Calculated properties

rev-vdW-DF2 gives SiH2* on Rh(211) (remark: some starts fell apart, so it may be short-lived) a shortest interfacial Si–Rh bond, adsorbate Si to surface Rh of 2.28 Å, a shortest interfacial H–Rh bond, adsorbate H to surface Rh of 1.70 Å and a Si-H bond length of the adsorbed species of 1.76 Å.
rev-vdW-DF2 gives SiHF* on the Si-terminated RhSi(011) surface (MnP structure type, axes b < a < c) a shortest interfacial Si–Rh bond, adsorbate Si to surface Rh of 2.35 Å, a F-Si bond length of the adsorbed species of 1.62 Å and a Si-H bond length of the adsorbed species of 1.50 Å.